crystal  symmetry  system  method  remark  result
pyridine adsorbed on hydroxylated bixbyite In2O3(111), with 3.4 bridging OH per nm²  -  coverage 0.56 per nm², intact  HSE06-D3//r2SCAN+rVV10  not checked against measurements  adsorption energy (negative if bound) -1.17 eV
bare α-Al2O3(0001)  -  ordered monolayer of the amine C18H39N (R-NH2 → RNH2*, R = octadecyl)  optB88-vdW on rev-vdW-DF2 geometries  not checked against measurements; a small difference, which magnifies errors  reaction energy per added molecule (on going from 2.56 to 3.41 per nm², negative if favourable) -3.7 eV; reaction energy per added molecule (on going from 3.41 to 5.11 per nm², negative if favourable) -2.8 eV
amorphous In-Ga-Zn oxide (In:Ga:Zn = 2:1:1)  -  H atom (neighbours Ga at 1.78 Å (which has 2 O), Zn at 1.80 Å (3 O), In at 2.23 Å (5 O); nearest O at 2.67 and 2.79 Å) at an O vacancy holding one H (charge 0; as H on metal; the missing O was bonded to 1 In, 1 Ga and 1 Zn; nearest metals Zn at 2.0 Å, Ga at 2.2 Å, In at 2.2 Å, Ga at 3.0 Å and Zn at 3.5 Å)  r2SCAN  a learned potential made the glass; the structure isn't a minimum in HSE06; it may ionize in a larger cell; this form is never the stable one in HSE06  net s spin on the atom (in its PAW sphere) 0.023 electrons
gas-phase oxidative addition MoCp2 + SiH2Cl2 → MoH(SiHCl2)Cp2  -  -  PW6B95-D3(BJ)//ωB97X-D3(BJ)  the same calculation in ωB97M-V missed its lab check on activation energies; spin-contaminated  activation enthalpy at 298 K (from separated reactants, singlet path) 8.1 kJ/mol
amorphous Si₄₀C₄₄H₆₀ (SiC:H, [H] = 42 at.%)  -  reaction Si-CH3 + HF → Si-F + CH4 of one molecule with one Si-CH3 bond, at one 1.88 Å bond picked as typical, with the attacked Si bonded to 4 C, and the leaving C to 3 H and 1 Si at angles of 106°, 108° and 120° to the bond, before the molecule comes  r2SCAN+rVV10  the glass is a bond-switching model  Bader charge of the attacked Si 2.78 e; Bader charge of the leaving C -0.73 e
amorphous SiO2 with 4.1 OH per nm²  -  reaction O-[C5H13O2Si]* + Hf(OtBu)4 → O-Hf(OtBu)3* + [C5H13O2Si]OtBu (Hf(OtBu)4 = tetrakis(tert-butoxo)hafnium) at a full inhibitor layer of trimethoxy(propyl)silane (bound by Si(nPr)(OMe)3 + H* → SiC5H13O2* + CH4O; 2.8 per nm²), 1.45 nm² cell  HSE06-D3(BJ)//r2SCAN+rVV10  not checked against measurements; from a constrained structure, not a true saddle; one patch of a glass that a learned potential made; the slab has a lower form  transition-state energy (relative to the separated reactants) 4.83 eV; activation barrier (from the adsorbed state) 5.71 eV
a 3-layer stack of α-In2Se3 (fourfold side down) in AbBcA CbBaC AbBcA stacking  -  sites lettered from the bottom, anions in capitals  rev-vdW-DF2 with spin-orbit coupling  not checked against measurements; rough, as the gap is nearly or fully closed  mean electrostatic potential at layer 2's atoms minus layer 1's (from the bottom) -643.5 mV; mean electrostatic potential at layer 3's atoms minus layer 2's (from the bottom) -599.5 mV
Ru(CH₃C(CH₂)C(CH₂)CH₂)(CO)₃ adsorbed on the Ru(101̄5) surface  -  -  rev-vdW-DF2  some starts fell apart, so it may be short-lived  net Bader charge on the adsorbate -1.51 e; work function change on adsorption (one adsorbate per 1.69 nm²) -0.22 eV; highest harmonic wavenumber of the adsorbate 3106 cm-1
vacuum-separated Hf₀.₅Zr₀.₅O₂ (111) slab containing 5 cation planes and constructed from the non-centrosymmetric orthorhombic structure (space group Pca2_1)  -  c is the polar axis, cation planes alternate between Hf and Zr, in-plane strain +3% (biaxial), nothing adsorbed  one-shot HSE06 on r2SCAN+rVV10 orbitals and geometries  not checked against measurements; the k-mesh can miss a band edge  electron affinity (from the bulk band edge, polarization's positive face) 1.89 eV; electron affinity (from the bulk band edge, polarization's negative face) 2.41 eV
gas-phase reaction Te(OEt)2 → Te(OEt) + OEt  -  -  a collision-limit estimate on r2SCAN-D4//PBE0-D3(BJ)  not checked against measurements  log10 of an upper bound on the high-pressure rate constant in s⁻¹ (200 °C) -3.4; log10 of an upper bound on the high-pressure rate constant in s⁻¹ (300 °C) 0.8; log10 of an upper bound on the high-pressure rate constant in s⁻¹ (400 °C) 3.7
non-crystalline In–Ga–Zn oxide with [In]:[Ga]:[Zn] = 3:1:2  -  O atom (bonded to 1 In, 1 Ga and 2 Zn at 1.87 to 2.38 Å), defect-free, melt-quenched sample 7  r2SCAN  such values missed their lab check; a learned potential made the glass  quadrupole coupling C_Q of ¹⁷O 2.08 MHz; field-gradient asymmetry η 0.88
In-substituted 3C-SiC (F-43m, 0.926% of the C sublattice, dopant concentration 4.5×10²⁰ cm⁻³)  -  periodic dopants in the neutral charge state, lattice vectors of the r2SCAN-relaxed undoped host, spin-orbit effects omitted  LAK on r2SCAN geometries  not checked against measurements  magnetic moment per dopant 1 μB; magnetic moment on In 0.29 μB; magnetic moment on In's neighbors 0.18 μB
gaseous TaS2  -  name: tantalum disulfide  ωB97M-V without VV10//ωB97X-D3(BJ)  not checked against measurements  mean static electronic polarizability 15.1 Å³
cubic Al₃Zr  -  -  r2SCAN  not checked against measurements  Fermi surface area summed over both spins 31.5 Å⁻²; mean Fermi velocity 9.21 ×10⁵ m/s; density of states at the Fermi level 0.402 states/(eV atom)
4H-SiC  P63mc  P on Si's site next to interstitial F, in its lowest form at each charge  DD-r2SCAN  the pair may not be bound; its two charges lie on unlike sites or axes; not checked against measurements  transition level above valence band (+2/0) 0.64 eV; pressure coefficient of the transition level's height above the valence band (+2/0) -4 meV/GPa; pressure coefficient of the transition level's depth below the conduction band (+2/0) 7 meV/GPa
TiN(001)/monoclinic HfO₂(010)/TiN(001) capacitor with excess oxygen (7.5 atoms/nm²)  -  Si on Hf's site (3.4 Å into the monoclinic HfO2(010) from the electrode's outer plane; nearest its centre are Si at 0.0 Å, O at 1.7 Å and O at 1.7 Å) in a stack  PBEsol on r2SCAN geometries  atoms' shifts narrowly missed their lab check; one small model of the interface  initial-state O 1s binding-energy shift caused by the defect (mean over 2 atoms 1.7 Å from the defect's centre, the 3rd highest in value of 3 sorts there) 0.20 eV; initial-state O 1s binding-energy shift caused by the defect (one atom 1.7 Å from the defect's centre, the 2nd highest in value of 3 sorts there) 0.26 eV; initial-state O 1s binding-energy shift caused by the defect (one atom 1.7 Å from the defect's centre, the highest in value of 3 sorts there) 0.86 eV; initial-state O 1s binding-energy shift caused by the defect (one atom 1.8 Å from the defect's centre) 0.32 eV; initial-state O 1s binding-energy shift caused by the defect (one atom 3.0 Å from the defect's centre) 0.02 eV; initial-state Ti 2p binding-energy shift caused by the defect (one atom 3.0 Å from the defect's centre) 0.05 eV